DFT results

compound & space group & system & functional & work function [eV] \\
\hline
Pd5Y2Si2 (100) & #123 & Y2Pd2-terminated, with Pd3Si2 beneath & DFT (r2SCAN) & 3.66 \\
Pd2CeAs2 (101) & #139 & Pd-terminated, with As beneath & DFT (r2SCAN) & 4.73 \\
Al2Zn9Y3 (011) & #71 & terminated by half a layer of Zn, with Zn and YZnAl beneath & DFT (r2SCAN) & 4.06 \\
PdSi2 (110) & #64 & Si-terminated, with Pd beneath & DFT (r2SCAN) & 4.74 \\
Ga3ZnCa4 (100) & #25 & Ca2Ga2-terminated, with Ca2ZnGa beneath & DFT (r2SCAN) & 2.67 \\
Sn5Se6 & C2/m & (10-1) surface, ending in Sn5Se6 over Sn5Se6 & r²SCAN+rVV10 & 4.67 \\
Pt2CaGe2 (100) & #129 & Pt2CaGe2-terminated, with Pt2CaGe2 beneath & DFT (r2SCAN) & 4.01 \\
Cu7LaO12 (211) & #204 & O-terminated, with LaCu3 beneath & DFT (r2SCAN) & 4.59 \\
Bi2Ti3 (10-11) & #166 & Bi-terminated, with Ti beneath & DFT (r2SCAN) & 4.13 \\
In6PdRhBa2 (010) & #71 & terminated by 2 In, with Ba2RhPdIn2 beneath & DFT (r2SCAN) & 3.64 \\
NiP & Cmc21 & (001) surface, ending in half a plane of P over P & DFT (r2SCAN) & 5.27 \\
Ga2InBa5 (101) & #140 & Ba-terminated, with Ga beneath & DFT (r2SCAN) & 2.46 \\